Calculated properties

Task: estimate the optB86b-vdW on r²SCAN geometries result for dissolved Cd in trimolybdenum silicide (space group Pm-3n) (chemical potentials bounded by the elemental phases or spontaneous vacancy formation, competing compounds not considered) (remark: the same calculation in r2SCAN missed its lab check; this route is in doubt).
Answer: activation energy for Mo-vacancy-mediated diffusion at equilibrium under Mo-rich conditions, referenced to the most stable site 5.95 eV and equilibrium activation energy for diffusion by the Mo vacancy mechanism, relative to its most stable site (Si-rich limit) 3.91 eV

Q: What does RPBE on r²SCAN geometries give for dissolved Re in molybdenum phosphide (space group P-6m2) (chemical potentials bounded by the elemental phases or spontaneous vacancy formation, competing compounds not considered) (remark: the same calculation in r2SCAN missed its lab check)?
A: The activation energy for Mo-vacancy-mediated diffusion at equilibrium under Mo-rich conditions, referenced to the most stable site is 5.78 eV and the equilibrium activation energy for diffusion by the Mo vacancy mechanism, relative to its most stable site (P-rich limit) is 4.53 eV.

Q: What does PBEsol on r²SCAN geometries give for dissolved V in molybdenum disilicide (space group I4/mmm) (chemical potentials bounded by the elemental phases or spontaneous vacancy formation, competing compounds not considered) (remark: the same calculation in r2SCAN missed its lab check; may not be converged with the cell's size; this route is in doubt)?
A: The activation energy for Mo-vacancy-mediated diffusion at equilibrium under Mo-rich conditions, referenced to the most stable site is 10.04 eV and the equilibrium activation energy for diffusion by the Mo vacancy mechanism, relative to its most stable site (Si-rich limit) is 8.23 eV.

Task: estimate the optB86b-vdW on r²SCAN geometries result for dissolved Zr in molybdenum mononitride (space group Pnma) (chemical potentials bounded by the elemental phases or spontaneous vacancy formation, competing compounds not considered) (remark: the same calculation in r2SCAN missed its lab check; the perfect host can distort, which makes this less sure; this route is in doubt).
Answer: activation energy for Mo-vacancy-mediated diffusion at equilibrium under Mo-rich conditions, referenced to the most stable site 3.92 eV and equilibrium activation energy for diffusion by the Mo vacancy mechanism, relative to its most stable site (N-rich limit) 2.84 eV